Simulation summary

With r2SCAN molecular dynamics, we obtain for the recoil ejection of Br from the surface of β-Si3N4(0001) with 6.0 NH2 and 6.0 NH per nm², then modified (NH2 replaced by Br: 0.7 per nm²) (kick along the outward normal to the Br atom, which has 1 Br-Si bond to the surface and lies 0.28 Å below the highest atom, 1.50 nm² cell at 0 K, one trajectory after a recoil of 6.064 eV) a kinetic energy of the Br along the normal (at 14.8 fs) of 5.37 eV, a kinetic energy of the Br along the normal (at 28.3 fs) of 4.55 eV, a kinetic energy of the Br along the normal (at 44.8 fs) of 3.80 eV, a kinetic energy of the Br along the normal (at 61.3 fs) of 3.33 eV and a kinetic energy of the Br along the normal (at 79.3 fs) of 3.00 eV.